Ti2N2O (space group C2/m) by r2SCAN+D3(BJ) -> average volume per atom 10.8 Å³/atom
hafnium lead carbide MAX phase, -0.75% (0001) biaxial strain by r2SCAN -> average volume per atom 17.8 Å³/atom
Ga2AlAsSeS2 (space group Cm, No. 8) by PBEsol (remark: doubtful: the gap is so narrow that the bands may be inverted) -> electron band mass 0.14 m0
GaAlSb2S6 (space group R3m, No. 160) by PET-OMAD-S+D3(BJ) (machine-learned potential) (remark: without LO-TO splitting) -> highest optical phonon frequency at Γ 399 cm⁻¹
LaYTa2O8 (space group C2, No. 5) by HSE06 -> formation energy per atom -3.37 eV/atom
NaTe (space group Pbam, No. 55) by PBEsol+D4+SOC -> average volume per atom 27.1 Å³/atom
Ti3InN (space group Pm-3m, No. 221) by SG4 -> average volume per atom 14.3 Å³/atom
Y2CuAu (space group Fm-3m, No. 225) by r2SCAN -> formation energy per atom -0.60 eV/atom
Ir3Sn2Pb (space group R32, No. 155) by LDA -> average volume per atom 19.4 Å³/atom
Cu2AgZn (space group P4mm, No. 99) by PET-MAD-S 1.6 (machine-learned potential) -> C44 67.63 GPa, Voigt-Reuss-Hill Poisson ratio ν_VRH 0.362, longitudinal wave velocity of the polycrystalline aggregate 4.065 km s⁻¹, transverse wave speed c_T in a polycrystalline solid 1.889 km s⁻¹, Debye temperature derived from elastic moduli 266.2 K
Ga2Al5As5P2 (space group R3m, No. 160) by r2SCAN -> lowest q = 0 optical phonon frequency ν_opt (minus sign if imaginary) 43.27 cm⁻¹, κ_l,avg (300 K) 54.79 W/m-K, κ_L perpendicular to c at room temperature 59.18 W/m-K, c-axis κ_lat at room temperature 46.00 W/m-K, lattice thermal conductivity (κ_xx + κ_yy + κ_zz)/3 at room temperature with one isotope per element 55.69 W/m-K
CsVN2 (space group Fd-3m) by N12-SX -> highest phonon frequency at q = 0 for the cell used in the calculation 1073 cm⁻¹